{"formula": "Ru₅V₃", "sg": "Cmmm, No. 65", "xc": "r²SCAN", "real dielectric function ε1(633 nm)": 6.1, "Im(ε) at 633 nm": 54}